Calculated properties

orthorhombic perovskite scandium aluminate was studied in PBEsol, where its formation enthalpy equals -3.4 eV/atom.

IrNi₆AgAl₈ (Cmmm) was studied in PET-OMat-S (machine-learned potential), where its formation enthalpy equals -0.6 eV/atom.

CsMoSO₆ (P312) was studied in mBEEF (remark: doubtful: it includes the strain energy of another functional's geometry), where its formation enthalpy equals -1.6 eV/atom.

Ti2GaC (R3m) was studied in RPA@r2SCAN, where its formation enthalpy equals -0.8 eV/atom.

Within LDA, Rh₅Co₇ (P3m1) (remark: doubtful: it includes the strain energy of another functional's geometry) is found to have a formation enthalpy of 0.1 eV/atom.

Within PBEsol, PdAuSn6 (R-3) is found to have a formation enthalpy of -0.2 eV/atom.

HfZrAsP (P-6m2) was studied in rSCAN (remark: doubtful: it includes the strain energy of another functional's geometry), where its formation enthalpy equals -1.4 eV/atom.

Hf₂V₃Os (R-3m) was studied in SCAN, where its formation enthalpy equals -0.4 eV/atom.